DFT results

A surface Ir atom (bonded to H and 9 Ir; 1.2 Å below the adsorbate-free surface's top heavy atom) beside intact adsorbed C2H6 on Ir(111) slab with a p(2×2) array of O adatoms in threefold fcc positions (¼ monolayer) (coverage 0.98 per nm²) was studied in PBEsol ΔSCF on r²SCAN+rVV10 geometries, where its Ir 4f7/2 core-level binding energy (CLBE, Fermi-level reference, aligned to one measured peak) equals 60.23 eV and its Ir 4f7/2 CLS relative to the substrate component equals -0.58 eV.